charge-compensated Al-doped tetragonal ZrO2 (P42/nmc) with Al on 6.25% of cation sites and vacancies on 1.56% of O sites, εxx = εyy = +1% referred to the polar phase's (111) plane, this phase's own lowest-energy orientation, one SQS realization, Zr30Al2O63 / LDA (remark: the same calculation in r2SCAN+rVV10 missed its lab check) / direction-averaged clamped-strain static permittivity 48.7 / strain-clamped static relative permittivity normal to the film, c axis at about 55° to the normal 40.2 / minimum principal value of the static relative permittivity tensor at fixed strain 21.3 / intermediate principal static dielectric constant at constant strain 50.6 / largest principal static dielectric constant at fixed strain 74.3
tetragonal P42/nmc Hf0.5Zr0.5O2 co-doped with Nb on 12.5% of cation sites and N on 6.25% of anion sites, fully relaxed, single Hf14Zr14Nb4O60N4 SQS / HSE06 (remark: the same calculation in r2SCAN+rVV10 missed its lab check; the tetragonal cell is distorted, and is tetragonal only on average) / direction-averaged clamped-strain static permittivity 46.6 / minimum principal value of the static relative permittivity tensor at fixed strain 19.2 / intermediate principal static dielectric constant at constant strain 53.6 / largest principal static dielectric constant at fixed strain 67.0
tetragonal P42/nmc Hf0.5Zr0.5O2 co-doped with Y on 3.12% of cation sites and H on 1.56% of anion sites, fully relaxed, single Zr16Hf15YO63H SQS / HSE06 (remark: the same calculation in r2SCAN+rVV10 missed its lab check; functionals disagree widely) / direction-averaged clamped-strain static permittivity 64.7 / minimum principal value of the static relative permittivity tensor at fixed strain 18.3 / intermediate principal static dielectric constant at constant strain 86.1 / largest principal static dielectric constant at fixed strain 89.7
m-HfO2 (P21/c) with Zr on 50% of cation sites, arranged so the dopants fill neighbouring cation planes in turn, the planes normal to the polar phase's b axis, Hf16Zr16O64 cell at its equilibrium lattice parameters / r2SCAN+rVV10 / direction-averaged clamped-strain static permittivity 18.5 / minimum principal value of the static relative permittivity tensor at fixed strain 15.1 / intermediate principal static dielectric constant at constant strain 19.3 / largest principal static dielectric constant at fixed strain 21.1